{"compound": "tetragonal TiTaMo₂", "space_group": "P4mm", "system": "(110) surface plane, 6.7 Å thick film", "method": "mBEEF", "density of states N(E) averaged over approximately EF ± 0.2 eV [states/eV per atom]": 1.263}
{"compound": "trigonal MoCoNi", "space_group": "P3m1", "system": "(11-20) surface plane, 3.9 Å thick film", "method": "rev-vdW-DF2+SOC", "density of states N(E) averaged over approximately EF ± 0.2 eV [states/eV per atom]": 1.460, "maximum local spin moment [Bohr magnetons]": 1.368, "largest orbital moment magnitude on any atom [Bohr magnetons]": 0.082}
{"compound": "orthorhombic ZrMoSi", "space_group": "Pnma", "system": "(001) surface plane, 16.3 Å thick film", "method": "PBEsol", "density of states N(E) averaged over approximately EF ± 0.2 eV [states/eV per atom]": 0.547}
{"compound": "Ti₂GaC MAX phase", "space_group": "P6₃/mmc", "system": "(11-20) surface plane, 7.6 Å thick film", "method": "MGGAC", "density of states N(E) averaged over approximately EF ± 0.2 eV [states/eV per atom]": 0.693}
{"compound": "La5FeAg2", "system": "(010) film, about 12 Å thick (on the ordered crystal's own axes)", "method": "PBEsol", "density of states N(E) averaged over approximately EF ± 0.2 eV [states/eV per atom]": 0.983}
{"compound": "tetragonal Rh₂ZnIn₅", "space_group": "P4₂/m", "system": "(001) surface plane, 10.7 Å thick film", "method": "HSE03", "density of states N(E) averaged over approximately EF ± 0.2 eV [states/eV per atom]": 0.393}
{"compound": "Ti4AlSiN2", "space_group": "P-6m2", "system": "(11-20) surface, 7.4 Å film", "method": "PBEsol", "density of states N(E) averaged over approximately EF ± 0.2 eV [states/eV per atom]": 0.625}
{"compound": "tetragonal BaAu₂GaAl", "space_group": "I-4m2", "system": "(100) surface plane, 6.7 Å thick film", "method": "r²SCAN+D3(BJ)-ATM+SOC", "density of states N(E) averaged over approximately EF ± 0.2 eV [states/eV per atom]": 0.467}